First-principles data

The Al-Be pair (Al_Si–Be_Si) in 4H-SiC in P6_3mc, No. 186 (4H polytype, charge 0, spin 1/2, on the hexagonal site of Si and the quasi-cubic site of Si, about Cs symmetry, nucleus: Si with 4 C at 1.87 to 1.90 Å, 1.87 Å from the atom with the most spin, mean of 2 alike, the higher in isotropic coupling's size of 2 such) was studied in DFT-HSE06 (remark: the ground state is unsure; may be spin-contaminated), where its net unpaired spin inside the atomic Voronoi polyhedron equals 0.001 electrons, its atomic s spin population ρ_s (PAW sphere) equals -0.002 electrons, its PAW-sphere p spin population of the atom equals -0.005 electrons and its d-projected spin magnetization within the atom's PAW sphere equals 0.006 electrons.
The F-Sc pair (F_O–Sc_Hf) in ferroelectric orthorhombic HfO2 (charge +1, spin 1/2, on the O site with 3 Hf at a mean 2.10 Å, about C1 symmetry, nucleus: Hf with 7 O at 2.09 to 2.21 Å, 2.14 Å from the atom with the most spin) was studied in r2SCAN on HSE06 geometries (remark: a lower, rearranged state exists; the electron may be partly the host's own), where its net unpaired spin inside the atomic Voronoi polyhedron equals -0.013 electrons.